Compound	Space group	Case	Functional	Remark	Result
rhombohedral AgLaTe2	R-3m	-	r²SCAN	-	CBM effective mass 0.62 m₀
orthorhombic PtRhCu2	Cmmm	-	optB86b-vdW	-	DOS within ~0.2 eV of E_F 1.434 states/eV per atom; average v_F 2.704 10⁵ m/s
triclinic Ca4HfGe3O12	P-1	-	r²SCAN	-	computed E_g (direct) 3.965 eV
cubic V3Cr	Fm-3m	-	r2SCAN-L	-	volume per atom 12.8 Å3/atom
rhombohedral La4Sc	R-3m	pressurized to 2 GPa	HISS	-	volume per atom 34.4 Å3/atom
hexagonal YAgAs	P6_3/mmc	-	mBEEF	doubtful: it relaxed to a cell whose proportions differ from the given one's by over 8%	enthalpy of formation -0.79 eV atom⁻¹
In3SnGe2Sb3	R3	-	SevenNet-l3i5 (machine-learned potential)	-	G_VRH 11.42 GPa; Young's modulus (Voigt–Reuss–Hill average) 30.67 GPa; maximum phonon frequency at Γ (simulation cell) 123.2 cm^-1; mixing energy relative to InSnSb and InGeSb in the P3m1 structure 5.939 meV/atom; isotropic Poisson ratio (VRH) 0.344; isotropic aggregate V_P 2.754 km s⁻¹
cubic TiAl	Pm-3m	constrained to the FeAl lattice	PBEsol	without LO-TO splitting	highest optical phonon frequency at Γ 483 cm^-1
ScZrZn4Ga2	P-6m2	-	LDA	doubtful: it includes the strain energy of another functional's geometry	enthalpy of formation -0.27 eV atom⁻¹
trigonal TaWSi2C4	P3m1	-	revTPSS	-	enthalpy of formation 0.10 eV atom⁻¹
HgInCl	F-43m	-	HSE06	-	density 5.725 g/cm3; average nearest-neighbor distance 3.209 angstrom; lattice parameter a 7.411 angstrom; average Cl-site bond length (4 nearest neighbors) 3.209 angstrom
ScIr2NiB	P4/mmm	-	vdW-DF3-opt2	-	DOS within ~0.2 eV of E_F 0.165 states/eV per atom